- W₂S₂SeTe (Cm), two-dimensional (2D) nanosheet, number of layers: 2: r2SCAN+D3(BJ) hole mass (harmonic mean over directions) 1.786 m_e
- BaSnZnSb₂ (Cc), neutral antisite tin on the zinc sublattice, supercell of 30 atoms: hybrid DFT (HSE06) density of states within about 0.4 eV of the Fermi level 0.169 states/eV per atom
- HgIn₂PbBr₄ (C2/m): DFT (r2SCAN) elastic Debye temperature 116.6 K
- Li2ZrO3 (Cmmm), (010) surface, 9.5 Å film: HSEsol ionization potential 7.06 eV
- Ga₈Se₅S₃ (P3m1), neutral vacancy on the selenium sublattice (site 2 of 5), relative to the pure elements, supercell of 48 atoms: optPBE-vdW (remark: doubtful: it includes the strain energy of another functional's geometry) formation energy 2.16 eV
- CuSnSb(1 1 0) surface (F4̄3m), 11.4 Å slab: DFT (r2SCAN) surface energy 0.43 J/m2
- SrLa₂Cu₆ (P6/mmm): DFT (r2SCAN) volume 21.0 Å³/atom
- Cs2Li2TiSe4 (C222): MACE-MPA-0 (machine-learned potential) volume 32.2 Å³/atom
- TiNi₂Al (P6₃/mmc): AM05 density of states within about 0.4 eV of the Fermi level 0.703 states/eV per atom
- AlB2PAs2 (Imm2), (100) surface, 3.5 Å film: WC (remark: doubtful: it includes the strain energy of another functional's geometry) surface energy 0.87 J/m2
- Zr₂Ge₃SiN₈ (Imm2), neutral vacancy on the germanium sublattice (4-fold site), relative to the pure elements, supercell of 28 atoms: vdW-DF3-opt2 (remark: doubtful: it includes the strain energy of another functional's geometry) formation energy 6.52 eV
- Pd₅InGe (P4/mmm), neutral vacancy on the germanium sublattice, supercell of 28 atoms: optB88-vdW density of states within about 0.4 eV of the Fermi level 0.530 states/eV per atom
- ZnPb₃S₄ (Pm3̄m): DFT (r2SCAN) density 6.934 g/cm³, mean distance to the nearest neighbour 2.901 Å, lattice constant a 5.801 Å, mean distance from Pb to its 6 nearest neighbours 2.901 Å, mean distance from Zn to its 6 nearest neighbours 2.901 Å
- Mg₂Cd₃SSe₄ (Cm), neutral vacancy on the magnesium sublattice (next to 3 S and 1 Se), supercell of 30 atoms: hybrid DFT (HSE06) (remark: doubtful) net spin moment of the cell 2 μB
- In₂PAs (Pca2₁), neutral vacancy on the phosphorus sublattice, relative to the pure elements, supercell of 32 atoms: DFT (r2SCAN) formation energy 1.94 eV
- MgPt3 (Pm-3m), (111) surface, 6.8 Å film: DFT (r2SCAN) work function 4.97 eV
- Zr₃Ti₂Ag(1 1 0) surface (P4/mmm), 8.7 Å slab: DFT (r2SCAN) density of states within about 0.2 eV of the Fermi level 1.385 states/eV per atom
- Hf₂MoRu (P4/mmm): WC density of states within about 0.4 eV of the Fermi level 0.880 states/eV per atom
- LaYPS(112̄0) surface (R3m), 10.1 Å slab: DFT (LDA) density of states within about 0.2 eV of the Fermi level 0.407 states/eV per atom
- La₂PbI₂ (P3̄m1), two-dimensional (2D) nanosheet, 1-layer: HISS+SOC electron affinity 4.00 eV
- Hf₂GaN(112̄0) surface (R3̄m), 4.8 Å slab: DFT (r2SCAN) density of states within about 0.2 eV of the Fermi level 0.513 states/eV per atom
- Nb₅CoRu₅Pt (Imm2): DFT-PBEsol volume 15.0 Å³/atom
- Rb2CuAgZn2S4 (C2/m): PET-MAD-S 1.6 (machine-learned potential) volume 24.2 Å³/atom
- Mg3FeO4 (Pm-3m): DFT-PBEsol volume 9.4 Å³/atom